compound & space group & system & functional & remark & result \\
\hline
InMe3 adsorbed on TiN(111), with a full layer of O in the places of the next N & - & coverage 1.08 per nm², reacted: split into InC2H6 (on O) and CH3 (on Ti), 1 In-C bond opened & vdW-DF2 & not checked against measurements; an idealized termination; other products may be lower & reactive chemisorption energy, gas-phase reference (negative = exothermic) -1.80 eV \\
O-adsorbed Ru(10-10) (θ = 26.2 O/nm², initially adsorbate-free surface) & - & removal of one surface atom as RuO3(g), 0.92 nm² cell & r²SCAN+rVV10 & not checked against measurements; a rebuilt layer, which a real surface needn't reach; an upper bound; its electronic state is in doubt; r2SCAN+rVV10's magnetism here may be an artefact & lowest-energy removal cost among the sites examined, any ligands taken off the surface 6.32 eV \\
electron-impact fragmentation of Ge(OH)2 gas into the positive ion Ge(OH)⁺ and the negative ion OH⁻ & - & - & ωB97M-V//ωB97X-D3(BJ) & not checked against measurements & thermochemical onset at 0 K 9.58 eV \\
bare Mo(110) slab & - & S atom (bonded to H and C, and to 2 Mo of the surface) of intact adsorbed PhSH, coverage 0.89 per nm² & PBEsol ΔSCF on r²SCAN+rVV10 geometries & not checked against measurements; at best metastable, as a reacted form is lower & core-level S 2p3/2 binding-energy shift (relative to S bonded to H and C in gaseous PhSH, after adding the adsorbate-free surface's work function) -0.57 eV \\
wurtzite AlN(0001) capacitor with short-circuited Pt(110) electrodes & - & 8 cation planes thick, fcc Pt strained to fit the film, abrupt single-domain model & TASK on r²SCAN+rVV10 geometries & not checked against measurements; an electrode reconstructed & electric field across the film thickness (negative when opposing the polarisation) -0.9 MV/cm \\
neutral Kr atom interacting with a neutral I atom in vacuum & - & lowest electronic state found, head-on collision, by centre-of-mass energy & scalar-relativistic Hartree-Fock & not checked against measurements & distance of closest approach at 1000 eV 0.695 Å; distance of closest approach at 3000 eV 0.4861 Å \\
amorphous InZnO_x (In/Zn = 1/3) & - & O atom (bonded to 1 In and 3 Zn at 1.96 to 2.30 Å), defect-free, quenched sample 3 & r²SCAN with semicore states & such values missed their lab check; a learned potential made the glass & ¹⁷O QCC (C_Q) 1.56 MHz \\
gaseous FeCl⁻ & - & quintet, anion of: iron monochloride & ωB97X-D3(BJ) & - & interatomic distance d(Fe-Cl) 2.275 Å \\
post-reaction complex in the gas-phase reaction of SiCl3(CH2CH2CH3) with Si(O)(OSiH3)3 to give SiCl3(CHCH2CH3) and Si(OH)(OSiH3)3 & - & doublet; second reactant: a molecular model of a non-bridging oxygen, which is an Si-O radical; surface modeled: silica & ωB97X-D3(BJ) & - & r(C–H) of the scissile bond 3.20 Å; Mayer bond index of the C-H bond that the reaction cleaves 0.00; O-H bond distance (bond that forms during the reaction) 0.96 Å; MBO of the O–H bond that forms in the reaction 0.90 \\
Mo-substitutional Au in freestanding ML 2H-MoTe2 & - & - & HSE06 & such sites, shapes and spins missed their lab check & d_min(Au–Te) in charge state +2 2.67 Å; Bader charge on Au (q = +2) -0.43 e; d_min(Au–Te) in charge state +1 2.66 Å; Bader charge on Au (q = +1) -0.41 e; d_min(Au–Te) in charge state 0 2.65 Å; Bader charge on Au (q = 0) -0.41 e \\
neutral Be atom interacting with a neutral W atom in vacuum & - & lowest electronic state found, relative to the separate atoms & scalar-relativistic MP2 & not checked against measurements & E_int at R = 0.15 Å 8734.5 eV; E_int at R = 0.2 Å 4810.8 eV; E_int at R = 0.25 Å 2917.9 eV; E_int at R = 0.3 Å 1903.0 eV; E_int at R = 0.35 Å 1296.6 eV; E_int at R = 0.4 Å 905.8 eV \\
clean TiN(100) vs. amorphous Si3N4 (4.3 NH2/nm², 4.3 NH/nm²) & - & initial uptake of (1-ethyl-1,4-cyclohexadiene)(ethylbenzene)ruthenium after the inhibitor acetic acid (100 Pa; a full layer wherever it stays), precursor at 10 Pa & transition-state theory on rev-vdW-DF2//r²SCAN+rVV10 (no better than guessing on published processes) & this method missed its lab check on sticking probabilities; first steps on ideal surfaces, not a film's selectivity; one patch of a glass that a learned potential made; the slab has a lower form; this approach missed its lab check on selectivity; uptake on Si3N4 is rough; uptake on TiN(100) may be too low & orders of magnitude in uptake-rate ratio, TiN(100) over Si3N4, at 150 °C -38.2; orders of magnitude in uptake-rate ratio, TiN(100) over Si3N4, at 250 °C -31.2; orders of magnitude in uptake-rate ratio, TiN(100) over Si3N4, at 350 °C -26.5 \\
dissociative attachment process e + TeF4 → F + TeF3⁻ in the gas phase & - & - & r²SCAN-D4//ωB97X-D3(BJ) & not checked against measurements & thermochemical onset at 0 K 1.56 eV \\
the reaction cyclo[C(CHCH2)CHCHCHCH]* → cyclo[C(CHCH)CHCHCHCH]* + H* on Ni(111) & - & - & harmonic transition-state theory on optB88-vdW//rev-vdW-DF2 & the same calculation in rev-vdW-DF2 missed its lab check on barriers & log₁₀ of the forward rate constant kf (s⁻¹) at 200 °C 6.9; log₁₀ of the forward rate constant kf (s⁻¹) at 300 °C 8.0; log₁₀ of the forward rate constant kf (s⁻¹) at 400 °C 8.7; log10 of the reverse reaction rate per site in s⁻¹ at unit coverages and 300 °C 7.8 \\
α-cristobalite SiO2 cut along the (101) plane and hydroxylated to 4.9 Q³ Si–OH groups per nm² & - & etch step (*O)3Ge(OH) + HCl(g) → (*O)3GeCl + H2O(g) (HCl replacing OH; Ge in place of the reacting Si atom), 1.63 nm² cell & HSE06-D3(BJ)//r²SCAN+rVV10 & - & theoretical electronic band gap of the thin slab prior to the step, with surface states included 7.52 eV; pre-reaction highest occupied energy level of the slab with respect to vacuum -9.22 eV; energy of the lowest unoccupied state of the initial slab, referenced to vacuum -1.70 eV; theoretical post-step slab gap (thin slab, incl. surface states, free of gaseous products) 7.34 eV; slab HOMO energy vs. vacuum after reaction, with any gas-phase product removed -8.98 eV; bottom of the slab's unoccupied states relative to vacuum at the end of the step, with any evolved gas removed -1.64 eV \\
a shorted capacitor of wurtzite GaN (0001) between Ti(0001) electrodes & - & 8 cation planes thick, hcp Ti strained to fit the film, single domain & PBEsol with a finer k-mesh on r²SCAN+rVV10 geometries & the same calculation in r2SCAN+rVV10 missed its lab check; an electrode reconstructed; an interface reacted; carriers spilled into the film in r2SCAN+rVV10, so barriers and fields reflect a pinned band edge, not the interface; includes any change in the interface's bonding & switching-induced shift of the electron injection barrier (P away from minus toward the electrode) -1.16 eV \\
a-InGaZnO4 obtained at a quenching rate of 3 K ps⁻¹ & - & O atom (bonded to 2 In and 1 Ga; 3.75 Å from the defect) at an O vacancy (charge 0; the missing O was bonded to 1 In, 1 Ga and 2 Zn; nearest metals Ga at 1.7 Å, Zn at 1.7 Å, In at 2.6 Å, Zn at 2.8 Å and Ga at 3.7 Å) & HSE06 on r²SCAN geometries & such values missed their lab check; a learned potential made the glass; the sign means little, as η is near 1 & ¹⁷O QCC (C_Q) -3.17 MHz \\
otherwise hydrogen-terminated 4H-SiC(000-1) surface with steps one bilayer high & - & reaction SiH2Cl* + H* → SiH2* + HCl(g) (elimination from an adsorbed fragment; the group's Cl leaves with the other site's H, and its Si atom bonds to that site) at an atom of a step's edge and the lower terrace's nearest (Si-SiH2Cl and C-H), 2.62 nm² cell & ωB97M-V//r²SCAN+rVV10 with a CCSD(T) cluster correction & not checked against measurements & ΔE‡ 3.22 eV; reverse reaction barrier relative to the adsorbed product state 1.75 eV \\
gaseous ZrClBr3⁻ & - & doublet, anion of: tribromochlorozirconium & ωB97X-D3(BJ) & - & net atomic charge of zirconium in the Hirshfeld scheme 0.30 e; net atomic charge of chlorine in the Hirshfeld scheme -0.32 e; Hirshfeld atomic charge of each Br -0.32 e; Zr Hirshfeld spin population 0.82; Cl Hirshfeld spin population 0.04; unpaired spin population on each bromine from Hirshfeld analysis 0.04 \\
adsorbed NiCl on Al/Ni-terminated NiAl(110) & - & - & rev-vdW-DF2 & - & net charge of the adsorbed species by Bader analysis -1.09 e; change in work function due to adsorption of one adsorbate per 0.94 nm² 0.20 eV; highest unscaled harmonic adsorbate frequency ω_max 307 cm⁻¹ \\
gas-phase oxidative addition Ru(C2H5)Cp(CO) + H2O → RuH(C2H5)Cp(OH)(CO) & - & - & ωB97X-D3(BJ) & a species has a lower, rearranged form & distance in the product between the formerly bonded O and H atoms 3.31 Å; Mayer bond order of the broken O-H bond in the product 0.00; d(Ru–O) of the new bond in the product 2.02 Å; MBO of the newly formed Ru–O bond in the product 0.83; d(Ru–H) of the new bond in the product 1.56 Å; MBO of the newly formed Ru–H bond in the product 0.78 \\
Ru_Ti substitutional defect in amorphous Ti42Si8N50 & - & mean over sites & RPBE on r²SCAN geometries & not checked against measurements; a learned potential made the glass; some hops don't start from their lowest state; some hops differ from the host atom's; the electronic state varies in some hops; other atoms move most in some hops; sites were chosen for an easy hop of the host's atom & ΔEa vs Ti self-diffusion, vacancy hop (barrier difference − binding) 0.05 eV \\
Si replacing Cu at the (101)[010] STGB in θ-CuAl2 & - & one solute atom per 0.92 nm² & RPBE & not checked against measurements; a lower structure of the clean boundary exists & solute segregation energy to the energetically preferred site from a substitutional site in bulk CuAl2 (negative if bound) 0.09 eV \\
aqueous-phase reaction between HF and Si(OH)3(CH2Cl) forming CH3Cl and SiF(OH)3 & - & undissociated molecules at 1 mol/L in pure water, no explicit solvent & ωB97M-V/C-PCM//B3LYP-D4 & checked against only a few measurements & change in Gibbs energy on reaction at 25 °C -150.0 kJ/mol \\
H2 adsorbed on Si-terminated HfSi(210) (axes b < c < a) & - & - & optB88-vdW//rev-vdW-DF2 & the same calculation in rev-vdW-DF2 missed its lab check & Ead (negative = bound) -0.37 eV \\
gas-phase ion-pair formation e⁻ + HfMeCl → HfCl⁺ + CH3⁻ + e⁻ & - & - & CCSD(T)//ωB97X-D3(BJ) & not checked against measurements; spin-contaminated & thermochemical onset at 0 K 10.01 eV \\
Si-N bond breaking by OH⁻ (aqueous, SiO_xN_y cluster model Si(OSiH3)3-NHSiH3) & - & 3 further explicit waters, etchant at 1 mol/L, associative path & r²SCAN-D4/SMD//B3LYP-D4 & this method missed its lab check; the change with temperature is unreliable; ωB97M-V's Si-N barriers are far below those from measured etch rates & log₁₀(k_TST/s⁻¹) per bond (80 °C, [etchant] = 1 M) 5.4 \\
a-InGaZnO (In:Ga:Zn = 1:2:1) & - & O atom (neighbours Ga at 1.86 Å (which has 3 O), Ga at 1.89 Å (5 O), Zn at 1.93 Å (4 O); 2.48 Å from the defect) at an O vacancy (charge 0; the missing O was bonded to 2 Ga and 1 Zn; nearest metals Ga at 1.5 Å, Ga at 1.6 Å, Zn at 2.1 Å, Zn at 3.4 Å and Ga at 3.5 Å) & LAK with a full core hole on r²SCAN geometries & such values missed their lab check; a learned potential made the glass & change in oxygen K-edge X-ray absorption onset energy from that of the same atom without the defect -0.30 eV; O K-edge absorption centroid shift relative to the same atom without the defect -0.03 eV \\
bare C54-phase TiSi2(001) & - & C atom (bonded to 2 H, C and Zn, and to Ti of the surface; one of 2 alike) of intact adsorbed ZnEt2, coverage 0.64 per nm² & r²SCAN+rVV10 & the thin slab distorts; the surface is metastable, as it has a lower form & min. C-H bond distance 1.10 Å; maximum C–H bond length 1.12 Å; d(C–C) 1.53 Å; bonded C–Zn distance 2.04 Å; interatomic distance of the C-Ti bond (adsorbate to substrate) 2.57 Å; perpendicular height above the outermost heavy atom of the adsorbate-free substrate 2.6 Å \\
HfZrO4 & P-1 & interstitial N, an ordered alloy & r2SCAN & the spin is unsure; a lower state may be missing; the guest may have taken a host atom's site & number of unpaired spins in charge state -3 0.0 \\
Al3Li & Pm-3m, #221 & Cl interstitial defect & r2SCAN & not checked against measurements; a host atom left its site as it relaxed & formation energy relative to the most stable Cl site in the extreme Al-rich limit, where a native defect has zero formation energy 1.49 eV; formation energy relative to the most stable Cl site in the extreme Li-rich limit, where a native defect has zero formation energy 1.62 eV; formation energy above that of the most favorable Cl site, for chemical potentials at the middle of their allowed range 1.56 eV \\
rutile-structured TiO2 with Ti-site Sn substitution (4 in 8 f.u.) & - & one quasi-random cell, stress-free, space group Cm, the ideal rutile cell's axes a ≤ b & LDA & the same calculation in r2SCAN+rVV10 missed its lab check; the cell is polar, so this may be a frozen ferroelectric's response; undoped rutile TiO2 comes out much too soft & soft TO mode frequency for E ∥ a 81 cm⁻¹; frequency of the soft mode polarized along b 81 cm⁻¹; ω_soft (E ∥ c) 132 cm⁻¹; fraction of the a-axis ionic permittivity due to the soft mode 0.20; b-axis soft-mode contribution normalized to the b-axis ionic dielectric constant 0.20; relative contribution of the soft mode to the lattice dielectric constant along c 0.29 \\